## Gd:Hf₀.₅Zr₀.₅O₂ in the antipolar Pbca phase, 12.5 cation% Gd, with compensating V_O on 3.12% of O sites, εxx = εyy = 0% referred to the polar phase's (111) plane, this phase's own lowest-energy orientation, one SQS realization, Hf₁₄Zr₁₄Gd₄O₆₂
PBEsol results
remark: not checked against measurements
energy relative to the polar orthorhombic Pca2_1 film: -0.8 meV per formula unit

## AlP (F-43m) with Ge on 3.12% of the Al sites (7.6×10²⁰ cm⁻³), periodic array of neutral dopants, at the undoped r2SCAN lattice, no spin-orbit coupling
LAK on r²SCAN geometries results
remark: not checked against measurements; the band is ill-defined, so it's taken as rigid; dopant states pin the Fermi level, so the carrier count is an estimate
penetration of the Fermi level into the conduction band: 0.136 eV

## product complex (PC) for the ligand exchange MoH₃Cl₂(g) + AlH₃(g) → MoH₄Cl(g) + AlH₂Cl(g), doublet spin state
r²SCAN-D4//ωB97X-D3(BJ) results
remark: not checked against measurements
enthalpy relative to the separated reactants at 298 K: -194.8 kJ/mol

## SiO₂(101) (α-cristobalite, 4.9 single silanols/nm²), band of the bend of OH bonded to Si (mixed with the Si-O stretch of OH bonded to Si; motion of the slab's own bonds; the lower in wavenumber of 2 such; one mode per cell) at the reacting site before the step O-SiMe3* + [AlMe2(OiPr)]2 → O-Al2Me3(OiPr)2* + SiMe4 (earlier: SiMe3(NMe2) binds at O-H and loses NMe2 as HNMe2), cell area 1.6 nm²
rev-vdW-DF2 results
remark: such values missed their lab check in r2SCAN+rVV10
harmonic wavenumber: 867 cm^-1

## gallium monoarsenide [F4̄3m], O-on-As substitution at the Ga-core perfect 60° dislocation, Burgers vector 1/2⟨110⟩, line along ⟨110⟩, glide plane (111), core structure: glide set, with a 5/7 ring and a single period, one defect per 16.0 Å of line
r2SCAN results
remark: this method missed its lab check in Si; includes the potential of a charged line, which depends on the cell
defect–dislocation binding energy at EF = EV + 0.16 eV, positive for attraction: 1.01 eV
defect–dislocation binding energy at EF = EV + 0.72 eV, positive for attraction: 2.06 eV

## HfO₂-covered Si(001), O atom (bonded to 2 Hf at 1.94 to 1.96 Å with an angle of 136°; 2.5 Å from the defect's centre; 7.0 Å into the amorphous HfO2 from the other interface) at an O vacancy (charge +2; 6.6 Å into the amorphous HfO2 from the interface) in a stack
r²SCAN ΔSCF on HSE06 geometries results
remark: atoms' shifts narrowly missed their lab check; one small model of the interface
oxygen 1s binding energy minus its average over the interior of the amorphous HfO₂ lacking the defect: -0.36 eV

## hydrogen-terminated germanium (100)-(2×1) with one hydrogen atom at each end of every dimer, band of the rock of CH3 bonded to C (mixed with the rock of CH3 bonded to N; C-C stretch of CH3 bonded to C; the highest in wavenumber of 3 such; 2 modes per cell) at the reacting site after the step Ge-H* + Hf(NEtMe)4 → Ge-Hf(NEtMe)3* + HNEtMe, cell area 1.3 nm²
rev-vdW-DF2 results
remark: the product may have lower forms
intensity-weighted mean harmonic frequency: 1055 cm^-1

## zinc-blende indium monophosphide [F4̄3m], Mg_In–V_P complex, charge +1, spin 1/2, about C3v symmetry, nucleus: In with 3 P at 2.52 Å, with the most spin, mean of 3 alike
HSE06 results
remark: this charge is never the stable one
Voronoi spin population of the atom: 0.198 electrons
s-orbital spin population in the atom's PAW sphere: 0.012 electrons
net p-electron spin within the atom's projector augmented-wave sphere: 0.086 electrons
integrated d spin density inside the atomic PAW sphere: 0.004 electrons

## c-[CH(O)CHCHCHCHCH]* + O* → c-[CCHCHCH(O)CHCH]* + OH* on Ir(100)
rev-vdW-DF2 results
remark: this method missed its lab check; the barrier may be too low, as DFT didn't follow the whole path; a lower minimum lies just before the saddle
activation energy Ea (reference: reactants adsorbed separately): 1.27 eV

## amorphous In-Ga-Zn-O (In:Ga:Zn = 5:1:6), Ga atom (neighbours O at 1.81, 1.89 and 1.89 Å; H at 1.62 Å; nearest metal In at 3.04 Å; 1.62 Å from the defect) at an O vacancy holding one H (charge 0; as H on metal; the missing O was bonded to 1 In, 1 Ga and 1 Zn; nearest metals Ga at 2.0 Å, In at 2.1 Å, Zn at 2.5 Å, Zn at 3.3 Å and Zn at 3.7 Å)
r2SCAN results
remark: not checked against measurements; a learned potential made the glass; it may ionize in a larger cell; this method's Ga and In couplings were 30 to 70% too small in two measured radicals; the isotropic part lacks core polarization; this form is never the stable one in HSE06
⁶⁹Ga isotropic HFC constant: 171 MHz
principal value of A(⁶⁹Ga) with the smallest magnitude: 158 MHz
intermediate-magnitude principal value of the ⁶⁹Ga hyperfine tensor: 160 MHz
⁶⁹Ga hyperfine principal value (largest in magnitude): 196 MHz

## decomposition of surface-bound N₂H₄ to surface-bound NH₂NH and H on Ru(0001) with 5.9 coadsorbed C₂H₅ per nm², surface cell area 1.02 nm²
r²SCAN+rVV10//rev-vdW-DF2 results
remark: the same calculation in rev-vdW-DF2 missed its lab check on clean surfaces' barriers; any barrier to entering the layer is left out
transition-state energy referenced to the vapour-phase reactant: -0.06 eV

## SiH₃CH₃ on Co/Si-terminated CoSi(100) with 3.2 Me-amd nm⁻² preadsorbed, 1.56 nm² cell, Me-amd: N,N'-dimethylacetamidinate
rev-vdW-DF2 results
remark: this method missed its lab check on clean surfaces; it may split as it lands; the layer has a lower arrangement that the search missed
adsorption energy, with more negative values meaning stronger binding: -0.55 eV

## amorphous Ga-Zn mixed oxide with a molar Ga-to-Zn ratio of 1:2, O atom (bonded to 1 Ga and 2 Zn at 1.86 to 1.94 Å), melt-quench model no. 7, without defects
LAK on r²SCAN geometries results
remark: such values missed their lab check; a learned potential made the glass
C_Q(¹⁷O): 4.65 MHz

## gas-phase ligand exchange Co(acac)2 + SiH(CH3)3 → CoH(acac) + Si(CH3)3(OC(CH3)(CHC(CH3)(O))), acac: acetylacetonate
ωB97X-D3(BJ) results
entropy change of the reaction at 298 K and 1 bar: 41.8 J/(mol K)
zero-point energy difference (products minus reactants): -6.1 kJ/mol

## the gas-phase ligand exchange VOCl3 + Al(C2H5)3 → VO(C2H5)Cl2 + Al(C2H5)2Cl
r²SCAN-D4 on a saddle from the learned potential OrbMol-v2 results
remark: not checked against measurements; DFT didn't confirm this saddle
electronic energy of the transition state for step 2 of 2 on the singlet pathway relative to the separated reactants: -49.3 kJ/mol

## bare (101̄0)-oriented β-Si₃N₄ surface, intact adsorbed SiCl4, 0.76 nm⁻² coverage
r²SCAN on r²SCAN+rVV10 geometries results
remark: at best metastable, as a reacted form is lower
vacuum level with the adsorbate relative to that of the adsorbate-free surface: -0.88 eV

## alpha-Al2O3 [R-3c], C on O's site next to Y on Al's site, charge 0, spin 1, about C1 symmetry, nucleus: Y with 5 O at 2.06 to 2.33 Å and 1 C at 2.35 Å, part of the defect, 2.35 Å from the atom with the most spin
PBEsol on HSE06 geometries results
remark: the isotropic part lacks core polarization
⁸⁹Y isotropic hyperfine coupling constant: -29.4 MHz
anisotropic ⁸⁹Y hyperfine parameter b (A∥ = a + 2b): -5.06 MHz

## SiH₃CH₃* dissociation into SiH₂CH₃* and H* on the Si-terminated (112) surface of tetragonal WSi₂ with 8.0 preadsorbed Cl atoms per nm², surface cell area 1.24 nm²
harmonic transition-state theory on rev-vdW-DF2 results
remark: this method missed its lab check on clean surfaces' barriers; the surface itself rearranges; the layer rearranges into a lower form than its reference; the layer has a lower arrangement that the search missed; counts from the reactant's rearranged layer; the top may be too high, as its layer is in a higher form than the reactant's; may include a further rebuilding of the surface
log10 of the rate constant of the forward reaction in s⁻¹ at 200 °C: -7.9
log10 of the rate constant of the forward reaction in s⁻¹ at 300 °C: -4.6
log10 of the rate constant of the forward reaction in s⁻¹ at 400 °C: -2.3

## AlH(CH₃)₂* → AlH(CH₃)* + CH₃* on Al/Rh-terminated RhAl(110) with 15.8 Rh/nm² preadsorbed, surface cell area 1.01 nm²
harmonic transition-state theory on RPBE//rev-vdW-DF2 results
remark: a bond is so stretched that an adsorbate may be little more than its pieces; a pose with a barely broken bond is lower; an adsorbed state may be short-lived; it may split as it lands; the barrier may be far too high, as the top wasn't joined to the reactant; no saddle, as the path falls straight to the products
log10 of the rate constant of the forward reaction in s⁻¹ at 200 °C: 8.4
log10 of the rate constant of the forward reaction in s⁻¹ at 300 °C: 9.0
log10 of the rate constant of the forward reaction in s⁻¹ at 400 °C: 9.4

## o-hafnium(IV) oxide [Pca2₁], Ti_Hf–Zr_Hf complex, charge -2, spin 1, about C1 symmetry, nucleus: O with 1 Zr at 2.03 Å, 1 Hf at 2.04 Å and 1 Ti at 2.15 Å, 2.15 Å from the atom with the most spin
PBEsol on HSE06 geometries results
remark: the electron may be partly the host's own
¹⁷O isotropic hyperfine coupling constant: 4.20 MHz
anisotropic part b of the ¹⁷O hyperfine interaction (A∥ = a_iso + 2b): -0.43 MHz
Voronoi spin population of the atom: 0.032 electrons

## amorphous In-Ga mixed oxide with a molar In-to-Ga ratio of 1:5, O atom (bonded to 3 Ga; 3.34 Å from the defect) at an O vacancy with one H 2.9 Å away (charge -1; as H on metal; the missing O was bonded to 4 Ga; the metals nearest to the vacant site are Ga at 1.4 Å, Ga at 1.5 Å, Ga at 2.4 Å, Ga at 3.5 Å and Ga at 3.8 Å)
HSE06 on r²SCAN geometries results
remark: such values missed their lab check; a learned potential made the glass; metals trap two of the electrons, and in HSE06 such forms are almost never as stable as charge +1
C_Q(¹⁷O): 6.92 MHz

## surface reaction CH₃OH(ads) → CH₃O(ads) + H(ads) on Cp-covered Rh(111) (1.9 Cp nm⁻²), surface cell area 1.57 nm²
harmonic transition-state theory on optB88-vdW//rev-vdW-DF2 results
remark: the same calculation in rev-vdW-DF2 missed its lab check on clean surfaces' barriers
log10 of the rate constant of the forward reaction in s⁻¹ at 200 °C: 6.1
log10 of the rate constant of the forward reaction in s⁻¹ at 300 °C: 7.1
log10 of the rate constant of the forward reaction in s⁻¹ at 400 °C: 7.8
log10 kb (s⁻¹ per site, unit coverages) at 300 °C: 7.0

## tungstenite (tungsten(IV) sulfide) [P6₃/mmc], V_W, overall spin moment 0 μB when the defect charge is 0, 1 μB when it is -1
r2SCAN results
remark: such barriers missed their lab check, and real ones can be far lower
activation barrier for capture of a hole at charge -1, Marcus model: 0.01 eV

## substitutional Hf on the W site in amorphous W₆₄B₂₀N₁₆, avg. over sites
r2SCAN results
remark: not checked against measurements; a learned potential made the glass; some hops differ from the host atom's; sites were chosen for an easy hop of the host's atom
binding energy to a neighboring W vacancy (positive = attractive): 0.93 eV